Calculated properties

ZrTiSiGe [Pmm2] (-3% uniaxial strain along [100]) was studied in PBEsol, where its longest distance from Ge to its first shell of neighbours equals 3.077 Å and its mean transverse strain equals 1.170 %.
Within LDA, Mg2ZnO3 [P-3m1] (remark: doubtful) is found to have a hole mass (harmonic mean over directions) of 1.114 m_e.